| compound | symmetry | case | theory | calculated VBM–CBM gap [eV] |
|---|---|---|---|---|
| AsLa<sub>2</sub>NbO<sub>8</sub> | No. 119 | under biaxial strain of -1% in the (100) plane | revM11 | 11.70 |
| As<sub>4</sub>MgSn<sub>2</sub>Zn | No. 7 | - | HSE | 0.98 |
| ilmenite-type CuVO3 | R-3 | - | r²SCAN | 0.71 |
| Au3NbSe3Te | R3m | - | HISS | 1.59 |
| MnAu5 | Cmmm | on the lattice of MnPd5 | MVS | 0.00 |
| In2PAs | Pmc21 | - | B3PW91 | 1.18 |
| Br<sub>4</sub>CaCl<sub>2</sub>Li<sub>2</sub>Mg | No. 1 | - | RS-DDH+SOC | 7.02 |
| BrIS<sub>2</sub>Ta | No. 2 | - | rVV10 | 1.25 |